* Na3Y3IrO8 (R-3m, No. 166): HSE06 largest magnitude of the magnetisation integrated over one Ir-centred atomic sphere 0.55 Bohr magnetons
* Zn2PI (I-42d, No. 122): r²SCAN+rVV10 main component V_zz of the EFG tensor at Zn -14.3 ×10²¹ V/m², Zn quadrupolar asymmetry parameter η_Q 0.33, modulus of the zinc nuclear quadrupole coupling e²Qq/h 42.3 MHz, highest ν_NQR(Zn) 12.4 MHz, main component V_zz of the EFG tensor at P 0.50 ×10²¹ V/m², P quadrupolar asymmetry parameter η_Q 0.00
* ScNiRuZn (Pmmm): r²SCAN Ni–Zn nearest-neighbor distance 2.63 Å, Sc–Ru nearest-neighbor distance 2.63 Å
* NiRhIn2 (P4/mmm): r²SCAN K_0 153 GPa
* CuFeI4 (I-4): HSE06 theoretical E_gap 1.79 eV
* AcFeIO6 (P312, No. 149): r²SCAN Fe-projected spin moment magnitude from a calculation with spin-orbit coupling 3.80 Bohr magnetons
* Li(N2H4)(BH4) (Cc): r²SCAN+rVV10 theoretical slope of the minimum direct gap vs. ln(V/V_0) -0.58 eV, modulus of hydrostatic compression 16.8 GPa
* WNiIr (Imm2): r²SCAN K_0 320 GPa
* La2Pt2O7 (Fd-3m, No. 227): r²SCAN B/G 2.46, longitudinal sound velocity 5.78 km s⁻¹, transverse elastic wave velocity v_t 2.97 km s⁻¹, average acoustic velocity 3.33 km s⁻¹, Debye temperature θ_D 418 K, κ_min 1.2 W m⁻¹ K⁻¹
* Sc2ZrN2 (R-3m, No. 166): r²SCAN absorptive part of the interband relative permittivity at 0.5 eV 62, absorptive part of the interband relative permittivity at 0.75 eV 57, absorptive part of the interband relative permittivity at 1 eV 34, absorptive part of the interband relative permittivity at 1.25 eV 32, absorptive part of the interband relative permittivity at 1.5 eV 19, absorptive part of the interband relative permittivity at 2 eV 12
* Co5SbO8 (C2/c, No. 15): r²SCAN+U average Bader volume per Co atom 9.7 Å^3, average Bader volume per Sb atom 8.8 Å^3, average Bader volume per O atom 12.3 Å^3
* ScZrMnNi3 (R3m, No. 160): r²SCAN hyperbolic window width 0.00 eV, mean interband ε″ (800–2500 nm) 46
* PbY2O5 (Pbam, No. 55): r²SCAN shifted to the HSE06 gap refractive index at 589 nm for light polarized along a 2.20, refractive index n_b at 589 nm 2.33, refractive index n in the crystallographic c direction at λ = 589 nm 2.28
* Ta2NbMo (P4/mmm): r²SCAN formation energy -0.09 eV atom⁻¹
* ZnCrSnF6 (Cc, No. 9): r²SCAN+U Zn–F nearest-neighbor distance 1.94 Å, Cr–F nearest-neighbor distance 1.96 Å, Sn–F nearest-neighbor distance 2.13 Å
* Ti3RhGe2 (Immm, No. 71): r²SCAN worst-axis ρ_0λ 19.7 ×10⁻¹⁶ Ω m²
* Ag2HgBr3Cl (Cm, No. 8): r²SCAN+rVV10 convex hull distance ΔE_hull 25 meV atom⁻¹, cohesion energy 2.36 eV atom⁻¹, mass density 6.28 g cm⁻³, DFT+SOC formation energy -0.517 eV atom⁻¹
* Sr2GeI6 (R-3m): r²SCAN+rVV10 shifted to the HSE06 gap theoretical offset of the absorption onset above the band gap 0.71 eV, threshold energy for direct absorption of 10 per micrometer 3.56 eV, α_direct at λ = 589 nm 0.00 per μm, ideal solar cell efficiency for a 0.5 μm thick absorber with direct absorption only 3.6 %
* MgRh4Zn5 (C2/m): r²SCAN worst-axis ρ_0λ 22.2 ×10⁻¹⁶ Ω m²
* Tm4Os7Ge6 (Im-3m, No. 229): r²SCAN Os–Ge nearest-neighbor distance 2.57 Å, Tm–Os nearest-neighbor distance 2.92 Å
* Sc3SbN2 (P63/mmc, No. 194): r²SCAN Sc–N nearest-neighbor distance 2.20 Å, Sc–Sb nearest-neighbor distance 3.01 Å
* Sr4Pt3Zn (Pmm2): r²SCAN shear elastic modulus 21.7 GPa, E-modulus 56.3 GPa, Poisson coefficient 0.29, mass density 7.55 g cm⁻³, modulus of hydrostatic compression 45.5 GPa, universal elastic anisotropy index 0.13
* Ni7AlSb2As2 (I4/mmm, No. 139): r²SCAN absorptive part of the interband relative permittivity at 3 eV 11, absorptive part of the interband relative permittivity at 5 eV 7.2
* NaMg4(AsO4)3 (I-42d, No. 122): r²SCAN+SOC electronic band gap at the r2SCAN+SOC level 4.38 eV